First-principles data

When the reaction Si2H6(g) → Si2H5* + H* (dissociative adsorption) at the two atoms of one dimer (bare Si and bare Si) on otherwise H-covered Si(001)-2×1 (2.36 nm² cell) is calculated with r²SCAN+rVV10, the new Si-Si bond length in the product is 2.35 Å and the product-state bond length of the newly formed H–Si bond is 1.49 Å.